{"compound": "gas-phase dissociative electron attachment e⁻ + MgCp(NEt2) → MgCp⁻ + NEt2", "method": "ωB97M-V//ωB97X-D3(BJ)", "remark": "not checked against measurements", "reaction threshold energy from thermochemistry at 0 K [eV]": 2.05}
{"compound": "gas-phase dissociative electron attachment e⁻ + CoCp(CO)(NCMe) → CoCp(CO)⁻ + MeCN", "system": "NCMe: acetonitrile", "method": "r2SCAN-D4//ωB97X-D3(BJ)", "remark": "not checked against measurements; the double hybrid and the other functionals disagree; a ground state's spin is unsure", "reaction threshold energy from thermochemistry at 0 K [eV]": -0.17}
{"compound": "the gas-phase dissociative electron attachment e⁻ + Nb(tBu)Cl4 → Nb(tBu)Cl3⁻ (rearranged) + Cl", "method": "ωB97M-V//ωB97X-D3(BJ)", "remark": "not checked against measurements", "reaction threshold energy from thermochemistry at 0 K [eV]": 0.73}
{"compound": "gas-phase dissociative ionization e⁻ + Ni(dmae)2 → Ni(dmae) + dmae⁺ (rearranged) + 2 e⁻", "system": "dmae: 2-dimethylaminoethoxo", "method": "ωB97M-V//ωB97X-D3(BJ)", "remark": "not checked against measurements", "reaction threshold energy from thermochemistry at 0 K [eV]": 9.14}
{"compound": "gas-phase dissociative ionization e⁻ + GaCpCl2 → GaCl2⁺ + Cp + 2 e⁻", "method": "CCSD(T)//ωB97X-D3(BJ)", "remark": "not checked against measurements", "reaction threshold energy from thermochemistry at 0 K [eV]": 10.85}
{"compound": "gas-phase dissociative ionization e⁻ + MoCl4(OMe) → MoCl4 + OCH3⁺ (rearranged) + 2 e⁻", "method": "CCSD(T)//ωB97X-D3(BJ)", "remark": "not checked against measurements; some of this molecule's thresholds have a large triples correction", "reaction threshold energy from thermochemistry at 0 K [eV]": 9.56}
{"compound": "gas-phase dissociative ionization e⁻ + BMe3(NHMe2) → BMe2(NHMe2) + CH3⁺ + 2 e⁻", "method": "PBE0-D3(BJ)//ωB97X-D3(BJ)", "remark": "not checked against measurements", "reaction threshold energy from thermochemistry at 0 K [eV]": 13.91}
{"compound": "the gas-phase dissociative ionization e⁻ + Y(NMe2)2(OH) → Y(NMe2)(OH) + NMe2⁺ (rearranged) + 2 e⁻", "method": "B2GP-PLYP-D3(BJ)//ωB97X-D3(BJ)", "remark": "not checked against measurements", "reaction threshold energy from thermochemistry at 0 K [eV]": 9.25}
{"compound": "gas-phase dissociative ionization e⁻ + PH(NEtMe)2 → PH(NEtMe) + NEtMe⁺ (rearranged) + 2 e⁻", "method": "r2SCAN-D4//ωB97X-D3(BJ)", "remark": "not checked against measurements", "reaction threshold energy from thermochemistry at 0 K [eV]": 7.86}
{"compound": "gas-phase ion-pair formation e⁻ + Co(acac)(CO) → Co(CO)⁺ + acac⁻ + e⁻", "system": "acac: acetylacetonato", "method": "PBE0-D3(BJ)//ωB97X-D3(BJ)", "remark": "not checked against measurements", "reaction threshold energy from thermochemistry at 0 K [eV]": 8.64}
{"compound": "gas-phase channel e⁻ + SiCl2·C5H5N → SiCl2 + C5H5N•⁺ + 2 e⁻", "system": "py: pyridine", "method": "CCSD(T)//ωB97X-D3(BJ)", "remark": "not checked against measurements", "reaction threshold energy from thermochemistry at 0 K [eV]": 10.22}
{"compound": "gas-phase dissociative electron attachment e⁻ + Hf(GeH3)(NMe2)3 → Hf(NMe2)3⁻ + GeH3", "method": "PBE0-D3(BJ)//ωB97X-D3(BJ)", "remark": "not checked against measurements", "reaction threshold energy from thermochemistry at 0 K [eV]": 3.01}
{"compound": "dissociative electron attachment to gas-phase Cr(CO)5(PH3) producing Cr(CO)5⁻ and PH3", "method": "r2SCAN-D4//ωB97X-D3(BJ)", "remark": "not checked against measurements; the double hybrid and the other functionals disagree", "reaction threshold energy from thermochemistry at 0 K [eV]": -0.88}
{"compound": "gas-phase ion-pair formation e⁻ + NbF5(NHMe2) → NbF4(NHMe2)⁺ + F⁻ + e⁻", "method": "PBE0-D3(BJ)//ωB97X-D3(BJ)", "remark": "not checked against measurements", "reaction threshold energy from thermochemistry at 0 K [eV]": 8.98}
{"compound": "gas-phase DEA of Mg(OH)(Me-amd) releasing the Me-amd⁻ anion and neutral Mg(OH)", "system": "Me-amd: N,N'-dimethylacetamidinato", "method": "PBE0-D3(BJ)//ωB97X-D3(BJ)", "remark": "not checked against measurements", "reaction threshold energy from thermochemistry at 0 K [eV]": 2.56}
{"compound": "the gas-phase dissociative electron attachment e⁻ + CoCp(vtms) → Co(vtms)⁻ + Cp", "system": "vtms: vinyltrimethylsilane", "method": "B2GP-PLYP-D3(BJ)//ωB97X-D3(BJ)", "remark": "not checked against measurements; spin-contaminated; a ground state's spin is unsure", "reaction threshold energy from thermochemistry at 0 K [eV]": 3.72}
{"compound": "gas-phase dissociative ionization e⁻ + ZnEt2(OH2) → ZnEt2 + H2O⁺ + 2 e⁻", "method": "CCSD(T)//ωB97X-D3(BJ)", "remark": "not checked against measurements", "reaction threshold energy from thermochemistry at 0 K [eV]": 12.78}
{"compound": "the gas-phase dissociative electron attachment e⁻ + BMe3(NHMe2) → BMe2(NHMe2) + CH3⁻", "method": "ωB97M-V//ωB97X-D3(BJ)", "remark": "not checked against measurements", "reaction threshold energy from thermochemistry at 0 K [eV]": 4.12}
{"compound": "gas-phase dissociative ionization e⁻ + YCp2(SiH3) → YCp2⁺ + SiH3 + 2 e⁻", "method": "ωB97M-V//ωB97X-D3(BJ)", "remark": "not checked against measurements", "reaction threshold energy from thermochemistry at 0 K [eV]": 7.60}
{"compound": "gas-phase dissociative ionization e⁻ + Mo(NMe2)4 → Mo(NMe2)3 + NMe2⁺ (rearranged) + 2 e⁻", "method": "B2GP-PLYP-D3(BJ)//ωB97X-D3(BJ)", "remark": "not checked against measurements", "reaction threshold energy from thermochemistry at 0 K [eV]": 8.88}
{"compound": "gas-phase ion-pair formation e⁻ + Pt(CO)3(CNMe) → Pt(CO)2(CNMe)⁻ + CO⁺ + e⁻", "system": "CNMe: methyl isocyanide", "method": "PBE0-D3(BJ)//ωB97X-D3(BJ)", "remark": "not checked against measurements", "reaction threshold energy from thermochemistry at 0 K [eV]": 13.80}
{"compound": "the gas-phase dissociative electron attachment e⁻ + InCl3(NHMe2) → InCl3⁻ + HNMe2", "method": "CCSD(T)//ωB97X-D3(BJ)", "remark": "not checked against measurements", "reaction threshold energy from thermochemistry at 0 K [eV]": -0.84}
{"compound": "gas-phase dissociative electron attachment e⁻ + SeMe(NiPr2) → SeMe⁻ + NiPr2", "method": "B2GP-PLYP-D3(BJ)//ωB97X-D3(BJ)", "remark": "not checked against measurements", "reaction threshold energy from thermochemistry at 0 K [eV]": 0.32}
{"compound": "gas-phase dissociative electron attachment e⁻ + CrO2(OH)(OiPr) → CrO2(OH)⁻ + OiPr", "method": "PBE0-D3(BJ)//ωB97X-D3(BJ)", "remark": "not checked against measurements; the double hybrid and the other functionals disagree", "reaction threshold energy from thermochemistry at 0 K [eV]": 0.29}